First-principles data

| Compound | System | Theory | Remark | Result |
|---|---|---|---|---|
| amorphous Al₂O₃ surface with 7.2 OH groups per nm² | those unreacted O-H bonds that were held in place (3 per cell) around the step O-H* + HfCl4 → O-HfCl3* + HCl, 1.1 nm² cell | finite-field PBEsol | not checked against measurements; one small patch, and a learned potential made the glass; other bonds also changed, which the equation doesn't show; each bond is taken as a local mode | ΣI_IR of their stretches (before the step, E ∥ surface normal) 88 km/mol |
| α-cristobalite SiO2(101) with 4.9 single silanols per nm² | those unreacted O-H bonds that were held in place (3 per cell) around the step O-H* + HfI4 → O-HfI3* + HI, 1.6 nm² cell | finite-field PBEsol | not checked against measurements; each bond is taken as a local mode | ΣI_IR of their stretches (before the step, E ∥ surface normal) 23 km/mol |
| NH₂/NH-terminated β-Si₃N₄(10-10) (4.5 NH₂ nm⁻², 4.5 NH nm⁻²) | those unreacted N-H bonds that were held in place (1 per cell) around the step N-H* + HfCl4 → N-HfCl3* + HCl, 1.3 nm² cell | finite-field PBEsol | not checked against measurements; the product may have lower forms; each bond is taken as a local mode | total IR int. of their str. modes (after step, out-of-plane E-field) 3 km/mol |
| Si0.5Ge0.5(100)-(2×1), with one H on each dimer atom | those unreacted Ge-H bonds that were held in place (2 per cell) around the step Si-H* + MoO2Cl2 → Si-MoO2Cl* + HCl, 1.2 nm² cell | finite-field PBEsol | not checked against measurements; one random arrangement of the alloy; each bond is taken as a local mode | ΣI_IR of their stretches (before the step, E ∥ surface normal) 53 km/mol |
| hydrogen-terminated silicon (110) with one hydrogen atom on every surface atom | those unreacted Si-H bonds that were held in place (11 per cell) around the step Si-H* + HfCl4 → Si-HfCl3* + HCl, 1.3 nm² cell | finite-field PBEsol | not checked against measurements; the product may have lower forms; each bond is taken as a local mode | total IR int. of their str. modes (after step, out-of-plane E-field) 40 km/mol |
| hydroxyl-terminated monoclinic HfO₂(-111) with 2.3 terminal and 2.3 bridged OH per nm² | those unreacted O-H bonds that were held in place (4 per cell) around the step O-H* + SiMe3Cl → O-SiMe3* + HCl, 1.3 nm² cell | finite-field PBEsol | not checked against measurements; the product may have lower forms; each bond is taken as a local mode | total IR int. of their str. modes (after step, out-of-plane E-field) 72 km/mol |